Simulation summary

Calculations on the gas-phase ligand exchange via proton transfer AlF₃ + HN(CH₃)₂ → Al(N(CH₃)₂)F₂ + HF with collision-limit rate theory on PW6B95-D3(BJ)//ωB97X-D3(BJ) (remark: the same calculation in ωB97M-V missed its lab check on rates; no saddle was found, and the real rate may be far lower; the pair may be trapped as a complex) yield a log10 of the upper-bound bimolecular rate constant in cm³/(molecule·s) at 100 °C (high-pressure limit) of -21.1, a log10 of the upper-bound bimolecular rate constant in cm³/(molecule·s) at 200 °C (high-pressure limit) of -18.7, a log10 of the upper-bound bimolecular rate constant in cm³/(molecule·s) at 300 °C (high-pressure limit) of -17.2 and a log10 of the upper-bound bimolecular rate constant in cm³/(molecule·s) at 400 °C (high-pressure limit) of -16.1.
Calculations on an isolated pair of neutral Zn and Y atoms (lowest electronic state found, head-on collision, by centre-of-mass energy) with scalar-relativistic MP2 (remark: not checked against measurements; less sure, as one determinant describes the pair poorly) yield a r_min at 1 eV of 2.373 Å and a r_min at 10 eV of 1.659 Å.
With ωB97M-V//r2SCAN+rVV10, we obtain for GaMe3 adsorbed on amorphous InGaZnO4 with 6.9 OH per nm² (coverage 0.86 per nm², intact) (remark: not checked against measurements; one small patch, and a learned potential made the glass; the surface is metastable, as it has a lower form; at best metastable, as a reacted form is lower in r2SCAN+rVV10) an adsorption energy, defined as E(adsorbate/surface) − E(surface) − E(free adsorbate) of -1.25 eV.
Calculations on β-Si₃N₄(10-10) after 0.8 exchange reactions per nm² on the bare surface, each replacing 2 N with 3 O (cell area 1.32 nm²) with HSE06//r2SCAN+rVV10 (remark: a rebuilt layer, which a real surface needn't reach) yield a highest occupied energy level in the top half of the slab with respect to vacuum of -6.13 eV and a lowest empty level of the top half of the slab, measured from vacuum of -3.00 eV.
With PBEsol on r2SCAN geometries, we obtain for amorphous MgSiO₃ with one added Ru atom (q = -1 e, Fermi level in mid-gap, arithmetic mean over the global-minimum sites of the cells) (remark: not checked against measurements; a learned potential made the glass) a solution energy referenced to bulk Ru of 4.89 eV and an insertion energy relative to an isolated Ru atom of -2.88 eV.
Calculations on an O atom (bonded to 3 In; 3.19 Å from the defect) at interstitial H (charge -1; as a hydroxyl; nearest metals In at 2.7 Å, In at 2.8 Å, In at 2.9 Å, In at 3.0 Å and In at 3.1 Å) in amorphous In₂O₃ (a-In₂O₃) with DFT-r2SCAN (remark: such values missed their lab check; a learned potential made the glass; it may ionize in a larger cell; metals trap two of the electrons, and in HSE06 such forms are almost never as stable as charge +1) yield a nuclear quadrupole coupling constant C_Q of ¹⁷O of 3.24 MHz and a ηQ of 0.36.
With ωB97M-V//ωB97X-D3(BJ), we obtain for the gas-phase dissociation Mg(SMe)2⁻ → Mg(SMe)⁻ + SMe (remark: not checked against measurements) a dissociation energy (T = 0 K) of 2.59 eV.
Calculations on the reaction GeCl2(g) → GeCl2* (addition to dangling bonds; the Ge atom bridges the two sites) at neighbouring atoms of two dimers in one row (bare Si and bare Si) on clean Si(001)-(2×1) (surface supercell of 2.36 nm²) with HSE06-D3(BJ)//r2SCAN+rVV10 (remark: not checked against measurements; a state with two lone dangling bonds may have a lower, spin-polarized form) yield an energy change on going from the separated reactants to the product of -2.05 eV.